tetragonal Ti<sub>2</sub>AgSn [P4/mmm] by DFT-r2SCAN → electric field gradient V<sub>zz</sub> at Ti -2.66 ×10²¹ V/m², η<sub>Q</sub>(Ti) 0.21, Ti quadrupolar coupling magnitude 15.9 MHz, maximum titanium nuclear quadrupole resonance (NQR) frequency 3.39 MHz, electric field gradient V<sub>zz</sub> at Ag -11.1 ×10²¹ V/m², η<sub>Q</sub>(Ag) 0.00
tetragonal Ca<sub>2</sub>Rh<sub>4</sub>ZnSn<sub>3</sub> [P-4m2] by DFT-r2SCAN → density of states at the Fermi energy including spin-orbit interaction 0.43 per eV per atom
KNaVO3 [C2/c] by DFT-HSE06 → calculated smallest valence-to-conduction band separation at the same k-point 3.26 eV
trigonal LaTiNbO<sub>6</sub> [P-31c] by r2SCAN + SOC → spin-splitting energy ΔE (VB) 0.00 meV, valence-band linear Rashba/Dresselhaus spin-splitting coefficient 0.00 eV Å, conduction-band spin splitting 0.00 meV, conduction band spin splitting parameter α<sub>c</sub> 0.00 eV Å
RbBeInBr4 [P21/m] by DFT-HSE06 → calculated smallest valence-to-conduction band separation at the same k-point 4.61 eV, calculated band gap with SOC 4.23 eV
trigonal NaAgPtF<sub>6</sub> [P-31c] by r2SCAN shifted to the HSE06 gap → photon energy at which the direct absorption coefficient reaches 1 μm⁻¹ 3.74 eV, calculated onset–gap separation (E<sub>onset</sub> − E<sub>gap</sub>) 0.17 eV, photon energy at which the direct absorption coefficient reaches 10 μm⁻¹ 3.81 eV, direct absorption coefficient at 589 nm 0.00 per μm, ideal PCE at 0.5 μm absorber thickness (direct transitions only) 0.5 %
monoclinic MnP<sub>4</sub>O<sub>11</sub> [P2<sub>1</sub>/c] by DFT-HSE06 → calculated smallest valence-to-conduction band separation at the same k-point 5.31 eV
rhombohedral Ba<sub>2</sub>In<sub>15</sub>Sn<sub>2</sub> [R-3m], Mössbauer hyperfine parameters of 119Sn by DFT-r2SCAN → Sn Mössbauer isomer shift with respect to CaSnO<sub>3</sub> or SnO<sub>2</sub> 2.97 mm/s, nuclear quadrupole splitting of Sn 0.29 mm/s, electric field gradient V<sub>zz</sub> at Sn -3.46 ×10²¹ V/m², η<sub>Q</sub>(Sn) 0.00
rhombohedral Sc<sub>3</sub>MgPd<sub>4</sub> [R-3m] by DFT-r2SCAN → absorption cross section per unit volume of a small sphere in water from 400 to 700 nm 33 μm²/μm³, absorption cross section per unit volume of a small sphere in water from 700 to 1350 nm 4.8 μm²/μm³
ScZr2Al2 [P4/mbm] by DFT-r2SCAN → paramagnetic Curie–Weiss temperature 20 K
Mn2ScO5 [Pbam] by r2SCAN+U → magnetic moment per atom 0.00 μB/atom
tetragonal Ca<sub>4</sub>NTe<sub>2</sub> [I4/mmm] by r2SCAN+rVV10 → absorption cross section per unit volume of a small sphere in water from 400 to 700 nm 3.7 μm²/μm³, absorption cross section per unit volume of a small sphere in water from 700 to 1350 nm 21 μm²/μm³
C14H24N6O12S2Zn [P-1] by r2SCAN+rVV10 → conduction-band effective mass 13.00 mₑ
rhombohedral Y<sub>3</sub>RhO<sub>6</sub> [R-3] by r2SCAN shifted to the HSE06 gap → RI (long-wavelength limit) 2.03, ε<sub>inf</sub> 4.13, refractive index at 589 nm 2.08, long-wavelength birefringence 0.044, double refraction for 589 nm light 0.049, Abbe number (ν<sub>d</sub>) 31
monoclinic Ca<sub>2</sub>LaTaO<sub>6</sub> [Pc] by DFT-r2SCAN → rate of change of the band gap with pressure 6.3 meV/GPa, calculated derivative of the band gap with respect to ln V -0.89 eV, calculated hydrostatic deformation potential of the lowest direct gap (dE/d ln V) -0.59 eV, bulk modulus 140 GPa
trigonal Zr<sub>2</sub>TiC<sub>3</sub> [P-3m1] by DFT-r2SCAN → average Zr Bader charge 1.98 e, average Ti Bader charge 1.80 e, average C Bader charge -1.92 e
hexagonal Nb<sub>4</sub>InC<sub>2</sub>Se [P-6m2] by DFT-r2SCAN → plasma frequency ω<sub>p</sub> 4.39 eV, √⟨v_F²⟩ 5.39 ×10⁵ m/s, product of electrical resistivity ρ and carrier mean free path λ 14.6 ×10⁻¹⁶ Ω m², smallest principal plasma frequency 2.28 eV, max. plasma freq. 5.13 eV, resistivity–mean free path product along the best axis 11.1 ×10⁻¹⁶ Ω m²
monoclinic Tl<sub>4</sub>WF<sub>7</sub> [C2/m] by DFT-HSE06 → largest magnitude of the magnetisation integrated over one W-centred atomic sphere 1.48 μ_B
hexagonal Y<sub>3</sub>Ir<sub>2</sub>PdIn<sub>3</sub> [P-62m] by DFT-r2SCAN → elastic constant C<sub>11</sub> 154 GPa, elastic constant C<sub>12</sub> 93.4 GPa, elastic constant C<sub>13</sub> 93.9 GPa, elastic constant C<sub>33</sub> 135 GPa, elastic constant C<sub>44</sub> 54.2 GPa
Pd4PtCu7 [P-3m1] by DFT-r2SCAN → enthalpy of formation -0.08 eV per atom
rhombohedral SiP<sub>2</sub>S<sub>6</sub> [R3] by r2SCAN+rVV10 → rate of change of the band gap with pressure 44.2 meV/GPa, calculated derivative of the band gap with respect to ln V -1.10 eV, calculated hydrostatic deformation potential of the lowest direct gap (dE/d ln V) 0.40 eV, bulk modulus 24.9 GPa
Ni3AgO [Pm-3m] by DFT-r2SCAN → 3d orbital population per Ni atom (occupied states) 8.8, DOS-weighted average of E − E<sub>F</sub> over occupied Ni 3d states -1.57 eV, 4d orbital population per Ag atom (occupied states) 9.8, DOS-weighted average of E − E<sub>F</sub> over occupied Ag 4d states -4.89 eV, 2p orbital population per O atom (occupied states) 5.0, DOS-weighted average of E − E<sub>F</sub> over occupied O 2p states -8.07 eV
V6FeAl [Amm2] by DFT-r2SCAN → paramagnetic Curie–Weiss temperature -1270 K
rhombohedral Cu<sub>3</sub>Ni<sub>3</sub>Te<sub>8</sub> [R-3m] by DFT-r2SCAN → magnetic moment per atom 0.10 μB/atom
tetragonal La<sub>2</sub>ScCu<sub>2</sub> [P4/mbm] by DFT-r2SCAN → shortest Cu–Cu distance 2.65 angstrom, shortest La–Cu distance 3.00 angstrom, shortest Sc–Cu distance 3.19 angstrom
orthorhombic K<sub>2</sub>CuCrS<sub>4</sub> [Fddd] by r2SCAN+rVV10 → enthalpy of formation -0.97 eV per atom
hexagonal Ca<sub>7</sub>Pd<sub>3</sub> [P6<sub>3</sub>mc] by DFT-r2SCAN → cell volume per atom 29.5 A^3/atom
tetragonal indium monoselenide [I4/mcm] by r2SCAN+rVV10 → shortest In–Se distance 2.62 angstrom, shortest In–In distance 3.39 angstrom
orthorhombic Ru<sub>3</sub>PdAl<sub>4</sub> [Pmmm] by DFT-r2SCAN → 4d-projected local density of states at the Fermi level per eV per ruthenium atom 0.88, 4d-projected local density of states at the Fermi level per eV per palladium atom 0.11, 3p-projected local density of states at the Fermi level per eV per aluminum atom 0.13
MnSn2SbO8 [Cmmm] by r2SCAN+U → conduction-band effective mass 1.70 mₑ
monoclinic europium(II) thiocyanate [C2/c] by DFT-r2SCAN → electric field gradient V<sub>zz</sub> at Eu 12.3 ×10²¹ V/m², η<sub>Q</sub>(Eu) 0.90, Eu quadrupolar coupling magnitude 268 MHz, maximum europium nuclear quadrupole resonance (NQR) frequency 72.1 MHz, electric field gradient V<sub>zz</sub> at C -3.56 ×10²¹ V/m², η<sub>Q</sub>(C) 0.20
Ag7FeF12 [R-3] by r2SCAN+U → 4d-projected local density of states at the Fermi level per eV per silver atom 0.52, 3d-projected local density of states at the Fermi level per eV per iron atom 0.026, 2p-projected local density of states at the Fermi level per eV per fluorine atom 0.12